First-principles data

Within PBEsol0, stannite Cu2CdSnTe4 (remark: doubtful) is found to have a theoretical widest DOS gap near the Fermi level E_F of 1.258 eV.